Computed values

| Compound | Theory | Remark | Spin moment of Dy [μB] | experimental value |
|---|---|---|---|---|
| alpha-dysprosium | r2SCANh | 4f moments left out | 0.39 | ordered moment 10 μB (hcp, for Dy, approximate) |